First-principles data

Compound, Case, Method, Result
gaseous CF3, name: trifluoromethyl radical, ωB97X-D3(BJ), Hirshfeld charge on the C atom 0.20 e; Hirshfeld charge on each F atom -0.07 e; Hirshfeld spin population on the C atom 0.68; Hirshfeld spin population on each F atom 0.11
gaseous CH2Cl2, name: dichloromethane, ωB97X-D3(BJ), Hirshfeld charge on the C atom -0.03 e; Hirshfeld charge on each H atom 0.07 e; Hirshfeld charge on each Cl atom -0.05 e
gaseous CFI⁻, "doublet, anion of: fluoroiodomethylene", ωB97X-D3(BJ), Hirshfeld charge on the C atom -0.30 e; Hirshfeld charge on the F atom -0.15 e; Hirshfeld charge on the I atom -0.54 e; Hirshfeld spin population on the C atom 0.84; Hirshfeld spin population on the F atom 0.12; Hirshfeld spin population on the I atom 0.04
gaseous CH2BrI⁻, "doublet, in loosely held pieces, anion of: bromoiodomethane", ωB97X-D3(BJ), Hirshfeld charge on the C atom -0.14 e; Hirshfeld charge on each H atom 0.05 e; Hirshfeld charge on the Br atom -0.08 e; Hirshfeld charge on the I atom -0.88 e; Hirshfeld spin population on the C atom 0.74; Hirshfeld spin population on each H atom 0.04
gaseous CHFCl⁺, "singlet, cation of: chlorofluoromethyl radical", ωB97X-D3(BJ), Hirshfeld charge on the C atom 0.34 e; Hirshfeld charge on the H atom 0.17 e; Hirshfeld charge on the F atom 0.12 e; Hirshfeld charge on the Cl atom 0.38 e
gaseous COBr, name: bromooxocarbon, ωB97X-D3(BJ), Hirshfeld charge on the C atom 0.14 e; Hirshfeld charge on the O atom -0.10 e; Hirshfeld charge on the Br atom -0.04 e; Hirshfeld spin population on the C atom 0.37; Hirshfeld spin population on the O atom 0.12; Hirshfeld spin population on the Br atom 0.52
gaseous CHClBr, name: bromochloromethyl radical, ωB97X-D3(BJ), Hirshfeld charge on the C atom -0.08 e; Hirshfeld charge on the H atom 0.07 e; Hirshfeld charge on the Cl atom 0.00 e; Hirshfeld charge on the Br atom 0.01 e; Hirshfeld spin population on the C atom 0.65; Hirshfeld spin population on the H atom 0.04
gaseous CBr2⁻, "doublet, anion of: dibromomethylene", ωB97X-D3(BJ), Hirshfeld charge on the C atom -0.36 e; Hirshfeld charge on each Br atom -0.32 e; Hirshfeld spin population on the C atom 0.81; Hirshfeld spin population on each Br atom 0.09
gaseous CCl⁻, "triplet, anion of: chloromethylidyne radical", ωB97X-D3(BJ), Hirshfeld charge on the C atom -0.63 e; Hirshfeld charge on the Cl atom -0.37 e; Hirshfeld spin population on the C atom 1.76; Hirshfeld spin population on the Cl atom 0.24
gaseous CClI, name: chloroiodomethylene, ωB97X-D3(BJ), Hirshfeld charge on the C atom -0.10 e; Hirshfeld charge on the Cl atom 0.05 e; Hirshfeld charge on the I atom 0.05 e
gaseous CFBr2I⁻, "doublet, anion of: dibromofluoroiodomethane", ωB97X-D3(BJ), Hirshfeld charge on the C atom -0.06 e; Hirshfeld charge on the F atom -0.10 e; Hirshfeld charge on each Br atom -0.16 e; Hirshfeld charge on the I atom -0.52 e; Hirshfeld spin population on the C atom 0.36; Hirshfeld spin population on the F atom 0.03
gaseous CHBrI⁺, "singlet, cation of: bromoiodomethyl radical", ωB97X-D3(BJ), Hirshfeld charge on the C atom 0.06 e; Hirshfeld charge on the H atom 0.13 e; Hirshfeld charge on the Br atom 0.35 e; Hirshfeld charge on the I atom 0.47 e
gaseous CClBr3⁻, "doublet, anion of: tribromochloromethane", ωB97X-D3(BJ), Hirshfeld charge on the C atom -0.11 e; Hirshfeld charge on the Cl atom -0.09 e; least positive Hirshfeld charge on one Br atom -0.58 e; most positive Hirshfeld charge on one Br atom -0.11 e; Hirshfeld spin population on the C atom 0.45; Hirshfeld spin population on the Cl atom 0.07
gaseous CF4, name: carbon tetrafluoride, ωB97X-D3(BJ), Hirshfeld charge on the C atom 0.29 e; Hirshfeld charge on each F atom -0.07 e
gaseous CBr, name: bromomethylidyne radical, ωB97X-D3(BJ), Hirshfeld charge on the C atom -0.09 e; Hirshfeld charge on the Br atom 0.09 e; Hirshfeld spin population on the C atom 0.83; Hirshfeld spin population on the Br atom 0.17
gaseous HCS, name: thioformyl radical, ωB97X-D3(BJ), Hirshfeld charge on the C atom -0.10 e; Hirshfeld charge on the S atom 0.01 e; Hirshfeld charge on the H atom 0.08 e; Hirshfeld spin population on the C atom 0.56; Hirshfeld spin population on the S atom 0.37; Hirshfeld spin population on the H atom 0.07
gaseous CO2, name: carbon dioxide, ωB97X-D3(BJ), Hirshfeld charge on the C atom 0.35 e; Hirshfeld charge on each O atom -0.18 e
gaseous CBrI, name: bromoiodomethylene, ωB97X-D3(BJ), Hirshfeld charge on the C atom -0.11 e; Hirshfeld charge on the Br atom 0.05 e; Hirshfeld charge on the I atom 0.06 e
gaseous CF2BrI⁻, "doublet, anion of: bromodifluoroiodomethane", ωB97X-D3(BJ), Hirshfeld charge on the C atom 0.01 e; Hirshfeld charge on each F atom -0.12 e; Hirshfeld charge on the Br atom -0.23 e; Hirshfeld charge on the I atom -0.55 e; Hirshfeld spin population on the C atom 0.38; Hirshfeld spin population on each F atom 0.03
gaseous CFCl3⁺, "doublet, in loosely held pieces, cation of: trichlorofluoromethane", ωB97X-D3(BJ), Hirshfeld charge on the C atom 0.25 e; Hirshfeld charge on the F atom 0.08 e; least positive Hirshfeld charge on one Cl atom 0.07 e; most positive Hirshfeld charge on one Cl atom 0.30 e; Hirshfeld spin population on the C atom 0.00; Hirshfeld spin population on the F atom 0.00
gaseous CHF2, name: difluoromethyl radical, ωB97X-D3(BJ), Hirshfeld charge on the C atom 0.09 e; Hirshfeld charge on the H atom 0.07 e; Hirshfeld charge on each F atom -0.08 e; Hirshfeld spin population on the C atom 0.71; Hirshfeld spin population on the H atom 0.06; Hirshfeld spin population on each F atom 0.12
gaseous CH3I⁻, "doublet, in loosely held pieces, anion of: iodomethane", ωB97X-D3(BJ), Hirshfeld charge on the C atom -0.17 e; Hirshfeld charge on each H atom 0.03 e; Hirshfeld charge on the I atom -0.91 e; Hirshfeld spin population on the C atom 0.84; Hirshfeld spin population on each H atom 0.05; Hirshfeld spin population on the I atom 0.00
gaseous CFBr2, name: dibromofluoromethyl radical, ωB97X-D3(BJ), Hirshfeld charge on the C atom 0.01 e; Hirshfeld charge on the F atom -0.06 e; Hirshfeld charge on each Br atom 0.02 e; Hirshfeld spin population on the C atom 0.62; Hirshfeld spin population on the F atom 0.10; Hirshfeld spin population on each Br atom 0.14
gaseous CHFCl2⁺, "doublet, cation of: dichlorofluoromethane", ωB97X-D3(BJ), Hirshfeld charge on the C atom 0.17 e; Hirshfeld charge on the H atom 0.13 e; Hirshfeld charge on the F atom 0.02 e; Hirshfeld charge on each Cl atom 0.34 e; Hirshfeld spin population on the C atom 0.02; Hirshfeld spin population on the H atom 0.00